Simulation summary

r2SCAN+rVV10 run on hydroxylated (001) surface of anatase TiO2 with 4.7 terminal OH groups per nm², F atom (bonded to Si, and to Ti of the surface; one of 2 alike) of intact adsorbed SiF4, 0.78 nm⁻² coverage (remark: the real surface's full reconstruction is left out) finished: bond length F-Si = 1.73 Å, bond length F-Ti (to the surface) = 2.18 Å, height above the adsorbate-free surface's top heavy atom = 0.5 Å